Relaxed structures from a DFT study of atomic H adsorbed on Ir(111) precovered with 7.8 Cl per nm²

They can include metastable forms and reference structures, such as a clean host or a free molecule. Learned potentials proposed many of the starting structures, and made any amorphous part.

A slab (Cl8HIr96), relaxed in rev-vdW-DF2 with the first 64 atoms held:
105
Lattice="10.9144 0 0 -5.4572 9.4522 0 0 0 27.5" pbc="T T F"
Ir 1.364 0.788 6
Ir 4.093 0.788 6
Ir 6.822 0.788 6
Ir 9.55 0.788 6
Ir 0 3.151 6
Ir 2.729 3.151 6
Ir 5.457 3.151 6
Ir 8.186 3.151 6
Ir -1.364 5.514 6
Ir 1.364 5.514 6
Ir 4.093 5.514 6
Ir 6.822 5.514 6
Ir -2.729 7.877 6
Ir 0 7.877 6
Ir 2.729 7.877 6
Ir 5.457 7.877 6
Ir 0 0 8.228
Ir 2.729 0 8.228
Ir 5.457 0 8.228
Ir 8.186 0 8.228
Ir -1.364 2.363 8.228
Ir 1.364 2.363 8.228
Ir 4.093 2.363 8.228
Ir 6.822 2.363 8.228
Ir -2.729 4.726 8.228
Ir 0 4.726 8.228
Ir 2.729 4.726 8.228
Ir 5.457 4.726 8.228
Ir -4.093 7.089 8.228
Ir -1.364 7.089 8.228
Ir 1.364 7.089 8.228
Ir 4.093 7.089 8.228
Ir 0 1.575 10.456
Ir 2.729 1.575 10.456
Ir 5.457 1.575 10.456
Ir 8.186 1.575 10.456
Ir -1.364 3.938 10.456
Ir 1.364 3.938 10.456
Ir 4.093 3.938 10.456
Ir 6.822 3.938 10.456
Ir -2.729 6.301 10.456
Ir 0 6.301 10.456
Ir 2.729 6.301 10.456
Ir 5.457 6.301 10.456
Ir -4.093 8.665 10.456
Ir -1.364 8.665 10.456
Ir 1.364 8.665 10.456
Ir 4.093 8.665 10.456
Ir 1.364 0.788 12.684
Ir 4.093 0.788 12.684
Ir 6.822 0.788 12.684
Ir 9.55 0.788 12.684
Ir 0 3.151 12.684
Ir 2.729 3.151 12.684
Ir 5.457 3.151 12.684
Ir 8.186 3.151 12.684
Ir -1.364 5.514 12.684
Ir 1.364 5.514 12.684
Ir 4.093 5.514 12.684
Ir 6.822 5.514 12.684
Ir -2.729 7.877 12.684
Ir 0 7.877 12.684
Ir 2.729 7.877 12.684
Ir 5.457 7.877 12.684
Ir 2.726 0.013 14.9
Ir -1.362 2.374 14.904
Ir 4.08 2.358 14.9
Ir 6.84 2.353 14.899
Ir -0.009 4.718 14.903
Ir 2.747 4.711 14.9
Ir 5.455 4.739 14.898
Ir -1.347 7.077 14.899
Ir 1.364 7.098 14.898
Ir 6.809 7.083 14.898
Ir -5.435 9.444 14.901
Ir 2.72 9.448 14.898
Ir 5.442 0.008 14.95
Ir 1.348 2.373 14.978
Ir 8.172 4.734 14.951
Ir 4.078 7.097 14.954
Ir 0.014 1.567 17.135
Ir 5.461 1.557 17.073
Ir 8.162 1.581 17.052
Ir 1.376 3.928 17.138
Ir 4.084 3.946 17.051
Ir 6.831 3.951 17.074
Ir -2.736 6.284 17.074
Ir -0.018 6.318 17.051
Ir 2.738 6.312 17.07
Ir 4.087 8.649 17.071
Ir -4.105 8.666 17.051
Ir -1.348 8.669 17.073
Ir 2.754 1.56 17.168
Ir -1.406 3.961 17.152
Ir 5.441 6.309 17.155
Ir 1.351 8.671 17.152
H 0.635 2.786 18.252
Cl 9.555 0.721 18.998
Cl 5.522 3.135 18.983
Cl 1.422 5.537 18.998
Cl -2.685 7.826 18.983
Cl 2.694 1.588 19.499
Cl -1.617 4.083 19.469
Cl 5.261 6.413 19.468
Cl 1.145 8.787 19.465

A slab (Cl8HIr96), relaxed in rev-vdW-DF2 with the first 64 atoms held:
105
Lattice="10.9144 0 0 -5.4572 9.4522 0 0 0 27.5" pbc="T T F"
Ir 1.364 0.788 6
Ir 4.093 0.788 6
Ir 6.822 0.788 6
Ir 9.55 0.788 6
Ir 0 3.151 6
Ir 2.729 3.151 6
Ir 5.457 3.151 6
Ir 8.186 3.151 6
Ir -1.364 5.514 6
Ir 1.364 5.514 6
Ir 4.093 5.514 6
Ir 6.822 5.514 6
Ir -2.729 7.877 6
Ir 0 7.877 6
Ir 2.729 7.877 6
Ir 5.457 7.877 6
Ir 0 0 8.228
Ir 2.729 0 8.228
Ir 5.457 0 8.228
Ir 8.186 0 8.228
Ir -1.364 2.363 8.228
Ir 1.364 2.363 8.228
Ir 4.093 2.363 8.228
Ir 6.822 2.363 8.228
Ir -2.729 4.726 8.228
Ir 0 4.726 8.228
Ir 2.729 4.726 8.228
Ir 5.457 4.726 8.228
Ir -4.093 7.089 8.228
Ir -1.364 7.089 8.228
Ir 1.364 7.089 8.228
Ir 4.093 7.089 8.228
Ir 0 1.575 10.456
Ir 2.729 1.575 10.456
Ir 5.457 1.575 10.456
Ir 8.186 1.575 10.456
Ir -1.364 3.938 10.456
Ir 1.364 3.938 10.456
Ir 4.093 3.938 10.456
Ir 6.822 3.938 10.456
Ir -2.729 6.301 10.456
Ir 0 6.301 10.456
Ir 2.729 6.301 10.456
Ir 5.457 6.301 10.456
Ir -4.093 8.665 10.456
Ir -1.364 8.665 10.456
Ir 1.364 8.665 10.456
Ir 4.093 8.665 10.456
Ir 1.364 0.788 12.684
Ir 4.093 0.788 12.684
Ir 6.822 0.788 12.684
Ir 9.55 0.788 12.684
Ir 0 3.151 12.684
Ir 2.729 3.151 12.684
Ir 5.457 3.151 12.684
Ir 8.186 3.151 12.684
Ir -1.364 5.514 12.684
Ir 1.364 5.514 12.684
Ir 4.093 5.514 12.684
Ir 6.822 5.514 12.684
Ir -2.729 7.877 12.684
Ir 0 7.877 12.684
Ir 2.729 7.877 12.684
Ir 5.457 7.877 12.684
Ir 0.005 0.008 14.918
Ir 1.354 2.349 14.904
Ir 4.108 2.354 14.908
Ir 6.824 2.375 14.902
Ir 0.022 4.713 14.904
Ir 2.736 4.742 14.904
Ir 8.178 4.719 14.903
Ir -4.083 7.083 14.892
Ir -1.362 7.1 14.903
Ir 4.088 7.081 14.918
Ir -0.009 9.444 14.902
Ir 2.732 9.45 14.87
Ir 2.715 0.009 14.959
Ir 9.541 2.363 14.957
Ir 5.442 4.733 14.959
Ir 1.36 7.097 14.957
Ir -2.737 6.306 17.026
Ir 4.063 8.682 17.045
Ir 2.724 1.553 17.081
Ir 5.44 1.585 17.052
Ir 8.195 1.593 17.072
Ir -1.359 3.923 17.08
Ir 1.356 3.943 17.051
Ir 4.11 3.954 17.081
Ir 0.016 6.304 17.08
Ir 5.459 6.316 17.101
Ir 1.354 8.648 17.072
Ir -4.105 8.656 17.101
Ir -0.014 1.568 17.175
Ir 6.814 3.949 17.163
Ir 2.728 6.317 17.175
Ir -1.377 8.666 17.163
H 3.964 8.739 18.635
Cl 6.862 0.764 18.966
Cl 2.778 3.122 18.978
Cl -1.178 5.406 19.021
Cl 6.344 7.365 19.118
Cl -0.123 1.644 19.485
Cl 6.691 3.965 19.477
Cl 2.608 6.374 19.485
Cl -1.452 8.764 19.477

A slab (Cl8HIr96), relaxed in rev-vdW-DF2 with the first 64 atoms held:
105
Lattice="10.9144 0 0 -5.4572 9.4522 0 0 0 27.5" pbc="T T F"
Ir 1.364 0.788 6
Ir 4.093 0.788 6
Ir 6.822 0.788 6
Ir 9.55 0.788 6
Ir 0 3.151 6
Ir 2.729 3.151 6
Ir 5.457 3.151 6
Ir 8.186 3.151 6
Ir -1.364 5.514 6
Ir 1.364 5.514 6
Ir 4.093 5.514 6
Ir 6.822 5.514 6
Ir -2.729 7.877 6
Ir 0 7.877 6
Ir 2.729 7.877 6
Ir 5.457 7.877 6
Ir 0 0 8.228
Ir 2.729 0 8.228
Ir 5.457 0 8.228
Ir 8.186 0 8.228
Ir -1.364 2.363 8.228
Ir 1.364 2.363 8.228
Ir 4.093 2.363 8.228
Ir 6.822 2.363 8.228
Ir -2.729 4.726 8.228
Ir 0 4.726 8.228
Ir 2.729 4.726 8.228
Ir 5.457 4.726 8.228
Ir -4.093 7.089 8.228
Ir -1.364 7.089 8.228
Ir 1.364 7.089 8.228
Ir 4.093 7.089 8.228
Ir 0 1.575 10.456
Ir 2.729 1.575 10.456
Ir 5.457 1.575 10.456
Ir 8.186 1.575 10.456
Ir -1.364 3.938 10.456
Ir 1.364 3.938 10.456
Ir 4.093 3.938 10.456
Ir 6.822 3.938 10.456
Ir -2.729 6.301 10.456
Ir 0 6.301 10.456
Ir 2.729 6.301 10.456
Ir 5.457 6.301 10.456
Ir -4.093 8.665 10.456
Ir -1.364 8.665 10.456
Ir 1.364 8.665 10.456
Ir 4.093 8.665 10.456
Ir 1.364 0.788 12.684
Ir 4.093 0.788 12.684
Ir 6.822 0.788 12.684
Ir 9.55 0.788 12.684
Ir 0 3.151 12.684
Ir 2.729 3.151 12.684
Ir 5.457 3.151 12.684
Ir 8.186 3.151 12.684
Ir -1.364 5.514 12.684
Ir 1.364 5.514 12.684
Ir 4.093 5.514 12.684
Ir 6.822 5.514 12.684
Ir -2.729 7.877 12.684
Ir 0 7.877 12.684
Ir 2.729 7.877 12.684
Ir 5.457 7.877 12.684
Ir 2.728 0.011 14.906
Ir -1.369 2.374 14.889
Ir 4.084 2.358 14.896
Ir 6.841 2.355 14.899
Ir -0.008 4.717 14.898
Ir 2.748 4.715 14.902
Ir 5.461 4.741 14.9
Ir -1.345 7.08 14.901
Ir 1.366 7.101 14.896
Ir 6.813 7.081 14.889
Ir -5.434 9.439 14.915
Ir 2.721 9.447 14.899
Ir 5.443 0.009 14.952
Ir 1.345 2.365 14.973
Ir 8.176 4.735 14.951
Ir 4.082 7.101 14.957
Ir 8.162 1.586 17.047
Ir 4.085 3.953 17.049
Ir -0.01 6.309 17.048
Ir -0.004 1.611 17.128
Ir 5.461 1.563 17.07
Ir -1.369 3.946 17.148
Ir 1.371 3.931 17.082
Ir 6.84 3.956 17.074
Ir -2.725 6.285 17.069
Ir 2.746 6.312 17.078
Ir 4.071 8.646 17.083
Ir -4.099 8.659 17.099
Ir -1.337 8.67 17.079
Ir 2.761 1.606 17.178
Ir 5.447 6.309 17.152
Ir 1.351 8.669 17.151
H 1.011 0.546 18.153
Cl 9.431 0.801 19.003
Cl 5.555 3.143 18.98
Cl 1.413 5.49 18.986
Cl -2.647 7.814 18.995
Cl 2.741 1.73 19.521
Cl -1.555 4.07 19.465
Cl 5.267 6.428 19.468
Cl 1.127 8.755 19.465

A slab (Cl8Ir96), relaxed in rev-vdW-DF2 with the first 64 atoms held:
104
Lattice="10.9144 0 0 -5.4572 9.4522 0 0 0 27.5" pbc="T T F"
Ir 1.364 0.788 6
Ir 4.093 0.788 6
Ir 6.822 0.788 6
Ir 9.55 0.788 6
Ir 0 3.151 6
Ir 2.729 3.151 6
Ir 5.457 3.151 6
Ir 8.186 3.151 6
Ir -1.364 5.514 6
Ir 1.364 5.514 6
Ir 4.093 5.514 6
Ir 6.822 5.514 6
Ir -2.729 7.877 6
Ir 0 7.877 6
Ir 2.729 7.877 6
Ir 5.457 7.877 6
Ir 0 0 8.228
Ir 2.729 0 8.228
Ir 5.457 0 8.228
Ir 8.186 0 8.228
Ir -1.364 2.363 8.228
Ir 1.364 2.363 8.228
Ir 4.093 2.363 8.228
Ir 6.822 2.363 8.228
Ir -2.729 4.726 8.228
Ir 0 4.726 8.228
Ir 2.729 4.726 8.228
Ir 5.457 4.726 8.228
Ir -4.093 7.089 8.228
Ir -1.364 7.089 8.228
Ir 1.364 7.089 8.228
Ir 4.093 7.089 8.228
Ir 0 1.575 10.456
Ir 2.729 1.575 10.456
Ir 5.457 1.575 10.456
Ir 8.186 1.575 10.456
Ir -1.364 3.938 10.456
Ir 1.364 3.938 10.456
Ir 4.093 3.938 10.456
Ir 6.822 3.938 10.456
Ir -2.729 6.301 10.456
Ir 0 6.301 10.456
Ir 2.729 6.301 10.456
Ir 5.457 6.301 10.456
Ir -4.093 8.665 10.456
Ir -1.364 8.665 10.456
Ir 1.364 8.665 10.456
Ir 4.093 8.665 10.456
Ir 1.364 0.788 12.684
Ir 4.093 0.788 12.684
Ir 6.822 0.788 12.684
Ir 9.55 0.788 12.684
Ir 0 3.151 12.684
Ir 2.729 3.151 12.684
Ir 5.457 3.151 12.684
Ir 8.186 3.151 12.684
Ir -1.364 5.514 12.684
Ir 1.364 5.514 12.684
Ir 4.093 5.514 12.684
Ir 6.822 5.514 12.684
Ir -2.729 7.877 12.684
Ir 0 7.877 12.684
Ir 2.729 7.877 12.684
Ir 5.457 7.877 12.684
Ir 0.001 0.012 14.9
Ir 1.354 2.357 14.9
Ir 4.112 2.352 14.904
Ir 6.822 2.375 14.9
Ir 0.02 4.715 14.904
Ir 2.729 4.738 14.9
Ir 8.176 4.72 14.9
Ir -4.074 7.078 14.904
Ir -1.364 7.101 14.9
Ir 4.083 7.083 14.9
Ir -0.01 9.446 14.9
Ir 2.748 9.441 14.903
Ir 2.715 0.008 14.955
Ir 9.536 2.371 14.955
Ir 5.444 4.734 14.955
Ir 1.351 7.097 14.955
Ir 2.727 1.557 17.078
Ir 5.443 1.584 17.052
Ir 8.201 1.586 17.078
Ir -1.366 3.92 17.078
Ir 1.35 3.947 17.052
Ir 4.108 3.949 17.078
Ir -2.743 6.31 17.052
Ir 0.015 6.312 17.078
Ir 5.455 6.283 17.078
Ir 1.363 8.646 17.078
Ir -4.078 8.675 17.078
Ir 4.079 8.673 17.052
Ir -0.011 1.581 17.158
Ir 6.811 3.944 17.158
Ir 2.718 6.308 17.158
Ir -1.375 8.671 17.158
Cl 6.862 0.764 18.981
Cl 2.769 3.127 18.981
Cl -1.323 5.49 18.981
Cl 5.498 7.853 18.981
Cl -0.194 1.687 19.471
Cl 6.628 4.051 19.47
Cl 2.535 6.414 19.471
Cl -1.558 8.776 19.47
